Within r2SCAN+rVV10, Mn2PtSe6 (space group C2/m) is found to have an electron mass (along b) of 0.50 m_e, an electron mass (at 4° from a) of 1.5 m_e and an electron mass (at 4° from the normal to the ab plane) of 8.7 m_e.

Within DFT (r2SCAN), Co13 La6 Sb1 (space group I4/mcm) is found to have a states at the Fermi level of 0.70 per eV per atom.

Within r2SCAN+rVV10 shifted to the HSE06 gap, Cl4 K1 Sc1 (space group Pbcn) is found to have a refractive index at long wavelengths of 1.67, an electronic permittivity of 2.78, a refractive index at 589 nm of 1.70, a birefringence at long wavelengths of 0.019, a birefringence at 589 nm of 0.022 and a Abbe number of 34.

Within r2SCAN+U+rVV10, Br3 K1 Ti1 (space group P1) is found to have an electron mass (along a) of 27 m_e.

Al7 Hf6 (space group R-3m) was studied in DFT (r2SCAN), where its volume equals 18.2 Å³/atom.

Ba3 In2 O9 W1 (space group Immm) was studied in DFT (r2SCAN), where its mean Bader basin volume (Ba) equals 22.3 Å³, its mean Bader basin volume (In) equals 11.1 Å³, its mean Bader basin volume (W) equals 8.5 Å³ and its mean Bader basin volume (O) equals 13.3 Å³.

Within r2SCAN+U, Co1 F6 Li2 Ni1 (space group R3) is found to have an energy of formation of -2.66 eV/atom.

Within DFT (r2SCAN), Ca11Au4Sn9 (space group Cmmm) is found to have an energy of formation of -0.73 eV/atom.

Ag8 Au1 In2 (space group C2/m) was studied in DFT (r2SCAN), where its calculated band gap equals 0.00 eV.

Within DFT (r2SCAN), F8 Hg1 Na6 (space group Fm-3m) is found to have a mean Bader charge (Na) of 0.90 e, a mean Bader charge (Hg) of 1.20 e and a mean Bader charge (F) of -0.82 e.

Within DFT (r2SCAN), Ba1 Cu2 F6 (space group P21/m) is found to have a gap slope with pressure of -4.2 meV/GPa, a calculated gap slope with log volume of 0.21 eV, a calculated least direct gap slope with log volume of 0.21 eV, a log moment slope with log volume of -0.01 and a hydrostatic bulk modulus of 49.5 GPa.

ordered Cs1.5K0.5CuAs (space group Pm) was studied in r2SCAN+rVV10, where its hole mass (at 19° from a) equals 1.2 m_e, its hole mass (along b) equals 1.4 m_e and its hole mass (at 19° from the normal to the ab plane) equals 4.2 m_e.

Within r2SCAN+rVV10, Ag2 K1 Sb1 Se4 (space group I-42m) is found to have a volume of 27.9 Å³/atom.

Ca1 Ge1 Rh1 (space group P4/nmm) was studied in DFT (r2SCAN), where its wavelength (dip in reflectance) equals 420 nm and its reflectance (dip in reflectance) equals 37 %.

Ga2 Mg8 Ru1 (space group C2/m) was studied in DFT (r2SCAN), where its unscreened plasma energy of free electrons equals 4.45 eV, its least unscreened plasma energy over polarisations equals 4.10 eV, its lowest plasmon equals 12.62 eV, its plasmonic quality −ε1/ε2 at 633 nm equals 0.20, its sunlight absorbed by an opaque piece equals 34 % and its daylight through a 10 nm film equals 16 %.

Within DFT (r2SCAN), Mg3CrAu12 (space group P4/mmm) is found to have a states at Fermi level with spin-orbit coupling of 0.33 per eV per atom.